DFT results

Compound & Space group & Method & Remark & Total magnetic moment per atom [Bohr magnetons per atom] \\
\hline
trigonal NSc3 & P-3m1 & r²SCAN & the magnetic order is undecided & 0.16 \\
trigonal CuS2Ti & P3m1 & r²SCAN & - & 0.25 \\